We ran HSE06 hybrid DFT on olivine MgLiPO4 and found that its computed band-gap energy is 7.60 eV.
We ran HSE06 hybrid DFT on ordered Mg0.5Cd0.5Te0.75Se0.25 in C2 and found that its computed band-gap energy is 2.32 eV.
When Cs3NaPb4 in Cmcm is calculated with HSE06 hybrid DFT, the computed band-gap energy is 0.87 eV.
When anti-Ruddlesden-Popper Ca4Sb2O in I4/mmm is calculated with r2SCAN meta-GGA, the computed band-gap energy is 1.27 eV.
When InTi2N (Cr2AlC type, P63/mmc) is measured, the band gap is 0 eV (a metal, no gap). When InTi2N in P6_3/mmc (NM calculation) is calculated with r2SCAN meta-GGA, the computed band-gap energy is 0.00 eV.
We ran r2SCAN meta-GGA on LiCu3Si in R3m and found that its computed band-gap energy is 0.00 eV.
As measured, AlOs (Pm-3m) has a band gap of 0 eV (a metal, no gap). We ran r2SCAN meta-GGA on B2 AlOs and found that its computed band-gap energy is 0.00 eV.
We ran HSE06 hybrid DFT on Sn4AuRb3 in Pmmn and found that its computed band-gap energy is 0.96 eV.
When VScO3 in Pnma is calculated with HSE06 hybrid DFT, the computed band-gap energy is 2.71 eV.
When Hf6Fe16Si7 in Fm-3m is calculated with r2SCAN meta-GGA, the computed band-gap energy is 0.00 eV.
We ran HSE06 hybrid DFT on LiC3H2N7·H2O in P-1 and found that its computed band-gap energy is 4.96 eV.
We ran r2SCAN meta-GGA on ZnNiTh2Ge2 in Pmm2 and found that its computed band-gap energy is 0.00 eV.